Simulation summary

| formula | case | theory | remark | shortest bond from adsorbate H to surface Al [Å] | largest Si-H bond length change upon adsorption [Å] |
|---|---|---|---|---|---|
| SiH₄ adsorbed at the bare (101̄0) facet of AlN | molecular adsorption, coverage 1.08 nm⁻² | r²SCAN+rVV10 | at best metastable, as a reacted form is lower in r2SCAN+rVV10 | 1.89 | 0.038 |